DFT results

rev-vdW-DF2 predicts that the band of the Y-O stretch of OH bonded to Y (one mode per cell) at the reacting site before the step Y-O-H* + HfCl4 → Y-O-HfCl3* + HCl (earlier: YCp3 binds at O-H and loses Cp as CpH, then H2O replaces the grafted group's Cp with OH, releasing CpH (twice)) on (101) surface of α-cristobalite SiO2 with 4.9 Q³ silanols/nm² (cell area 1.6 nm²) (remark: one OH had gained or lost an atom beforehand, which the equation doesn't show) has an avg. bond length (stretching bonds) of 2.035 Å.